Simulation summary

[transition-state theory on optB88-vdW//r2SCAN+rVV10] a-SiO2 (4.1 OH/nm²), reaction O-H* + HfCp(NMe2)3 → O-Hf(C5H5)(NMe2)2* + HNMe2 (HfCp(NMe2)3 = (cyclopentadienyl)tris(dimethylamido)hafnium) at a full inhibitor layer of (dimethylamino)trimethylsilane (bound by SiMe3(NMe2) + H* → SiC3H9* + C2H7N; 2.8 per nm²), less one molecule per cell,, surface cell area 1.45 nm², p = 10 Pa (remark: not checked against measurements; one patch of a glass that a learned potential made; the slab has a lower form; with estimated vibrations): log10 of the site-normalised net rate (s⁻¹) at 150 °C, parallel reactions not considered = 4.1, log10 of the site-normalised net rate (s⁻¹) at 250 °C, parallel reactions not considered = 3.5, log10 of the site-normalised net rate (s⁻¹) at 350 °C, parallel reactions not considered = 2.5
[transition-state theory on r2SCAN+rVV10] bare W(110), reaction HfCp(OMe)3 → Hf(C5H5)(OMe)2* + OMe* (HfCp(OMe)3 = (cyclopentadienyl)trimethoxohafnium) at a full inhibitor layer of acetic acid (bound by AcOH → C2H3O2* + ½ H2; 7.4 per nm²), less one molecule per cell,, 1.48 nm² cell, gas at 10 Pa (remark: not checked against measurements; from a constrained structure, not a true saddle; the final products' energy is unknown; the inhibitors move aside, over an unknown barrier; with estimated vibrations): log10 of the site-normalised net rate (s⁻¹) at 150 °C, parallel reactions not considered = -43.0, log10 of the site-normalised net rate (s⁻¹) at 250 °C, parallel reactions not considered = -36.0, log10 of the site-normalised net rate (s⁻¹) at 350 °C, parallel reactions not considered = -31.2
[transition-state theory on optB88-vdW//r2SCAN+rVV10] bare Mo(110) slab, reaction Ru(tmm)(CO)3 → Ru(tmm)(CO)2* + CO* (Ru(tmm)(CO)3 = tricarbonyl(trimethylenemethane)ruthenium), surface cell area 1.12 nm², p = 10 Pa (remark: r2SCAN+rVV10 missed its lab check on sticking probabilities; a lower path may exist; the adsorbed molecule has a nearly broken bond; the product can fall back, so it assumes a further step that takes 1 s): log10 of the site-normalised net rate (s⁻¹) at 150 °C, parallel reactions not considered = 2.1, log10 of the site-normalised net rate (s⁻¹) at 250 °C, parallel reactions not considered = 1.8, log10 of the site-normalised net rate (s⁻¹) at 350 °C, parallel reactions not considered = 1.7, log10 of the site-normalised net rate (s⁻¹) at 450 °C, parallel reactions not considered = 1.6
[transition-state theory on HSE06-D3(BJ)//r2SCAN+rVV10] β-phase Si3N4(0001) covered by 6.0 OH and 6.0 NH per nm², reaction O-H* + MoOF4 → O-MoOF3* + HF, surface cell area 1.50 nm², p = 10 Pa (remark: r2SCAN+rVV10 missed its lab check on sticking probabilities; from a constrained structure, not a true saddle; includes a surface proton's move; the slab has a lower form; with estimated vibrations): log10 of the site-normalised net rate (s⁻¹) at 150 °C, parallel reactions not considered = -2.0, log10 of the site-normalised net rate (s⁻¹) at 250 °C, parallel reactions not considered = -1.5, log10 of the site-normalised net rate (s⁻¹) at 350 °C, parallel reactions not considered = -1.2, log10 of the site-normalised net rate (s⁻¹) at 450 °C, parallel reactions not considered = -1.0
[transition-state theory on optB88-vdW//r2SCAN+rVV10] bare Ru(0001) slab, reaction [C2H3O2]* + Ru(EtCp)2 → EtCp* + [C2H3O2]Ru(EtCp)* (Ru(EtCp)2 = bis(ethylcyclopentadienyl)ruthenium) at a full inhibitor layer of acetic acid (bound by AcOH → C2H3O2* + ½ H2; 7.6 per nm²), surface cell area 1.57 nm², p = 10 Pa (remark: not checked against measurements; from a constrained structure, not a true saddle; its electronic state is in doubt; the final products' energy is unknown; with estimated vibrations): log10 of the site-normalised net rate (s⁻¹) at 150 °C, parallel reactions not considered = -87.9, log10 of the site-normalised net rate (s⁻¹) at 250 °C, parallel reactions not considered = -71.4, log10 of the site-normalised net rate (s⁻¹) at 350 °C, parallel reactions not considered = -60.1
[transition-state theory on HSE06-D3(BJ)//r2SCAN+rVV10] a-Al2O3 (7.2 OH/nm²), reaction O-[C4H12NSi]* + MoCl5 → O-MoCl4* + [C4H12NSi]Cl at a full inhibitor layer of bis(dimethylamino)dimethylsilane (bound by SiMe2(NMe2)2 + H* → SiC4H12N* + C2H7N; 1.8 per nm²), surface cell area 1.11 nm², p = 10 Pa (remark: not checked against measurements; an unconfirmed saddle; one patch of a glass that a learned potential made; other bonds change too; the slab has a lower form; with estimated vibrations): log10 of the site-normalised net rate (s⁻¹) at 250 °C, parallel reactions not considered = -5.6, log10 of the site-normalised net rate (s⁻¹) at 400 °C, parallel reactions not considered = -4.9, log10 of the site-normalised net rate (s⁻¹) at 550 °C, parallel reactions not considered = -4.4
[transition-state theory on optB88-vdW//r2SCAN+rVV10] bare TiN(100), reaction benzaldehyde → C7H6O* (in which its C bonds to the surface's N), 1.16 nm² cell, gas at 10 Pa (remark: r2SCAN+rVV10 missed its lab check on sticking probabilities; the product can fall back, so it assumes a further step that takes 1 s): log10 of the site-normalised net rate (s⁻¹) at 150 °C, parallel reactions not considered = -10.6, log10 of the site-normalised net rate (s⁻¹) at 250 °C, parallel reactions not considered = -8.5, log10 of the site-normalised net rate (s⁻¹) at 350 °C, parallel reactions not considered = -7.2, log10 of the site-normalised net rate (s⁻¹) at 450 °C, parallel reactions not considered = -7.0
[transition-state theory on rev-vdW-DF2//r2SCAN+rVV10] bare Cu(111) slab, reaction Mo(MeCp)(CO)2(NO) → Mo(MeCp)(CO)(NO)* + CO* (Mo(MeCp)(CO)2(NO) = dicarbonyl(methylcyclopentadienyl)(nitrosyl)molybdenum), surface cell area 0.88 nm², p = 10 Pa (remark: this method missed its lab check on sticking probabilities; a lower path may exist; the product can fall back, so it assumes a further step that takes 1 s; the saddle may be that of another motion; with estimated vibrations): log10 of the site-normalised net rate (s⁻¹) at 150 °C, parallel reactions not considered = 0.2, log10 of the site-normalised net rate (s⁻¹) at 250 °C, parallel reactions not considered = -2.7, log10 of the site-normalised net rate (s⁻¹) at 350 °C, parallel reactions not considered = -4.6, log10 of the site-normalised net rate (s⁻¹) at 450 °C, parallel reactions not considered = -5.9
[transition-state theory on HSE06-D3(BJ)//r2SCAN+rVV10] a-HfO2 (6.7 OH/nm²), reaction Ru(tmm)(CO)3 → Ru(tmm)(CO)2* + CO (Ru(tmm)(CO)3 = tricarbonyl(trimethylenemethane)ruthenium) at a full inhibitor layer of 3-hexyne (bound by hexyne + H* → C6H11*; 2.5 per nm²), less one molecule per cell,, surface cell area 1.19 nm², p = 10 Pa (remark: not checked against measurements; one patch of a glass that a learned potential made; with estimated vibrations): log10 of the site-normalised net rate (s⁻¹) at 150 °C, parallel reactions not considered = -15.2, log10 of the site-normalised net rate (s⁻¹) at 250 °C, parallel reactions not considered = -12.4, log10 of the site-normalised net rate (s⁻¹) at 350 °C, parallel reactions not considered = -10.4
[transition-state theory on r2SCAN+rVV10] buckled-dimer p(2×2) phase of the clean (100) face of germanium, reaction SiH3Me → SiH2Me* + H* (SiH3Me = methylsilane), surface cell area 1.28 nm², p = 10 Pa (remark: this method missed its lab check on sticking probabilities; a lower path may exist; the product can fall back, so it assumes a further step that takes 1 s): log10 of the site-normalised net rate (s⁻¹) at 150 °C, parallel reactions not considered = -0.2, log10 of the site-normalised net rate (s⁻¹) at 250 °C, parallel reactions not considered = 0.1, log10 of the site-normalised net rate (s⁻¹) at 350 °C, parallel reactions not considered = 0.2, log10 of the site-normalised net rate (s⁻¹) at 450 °C, parallel reactions not considered = -0.5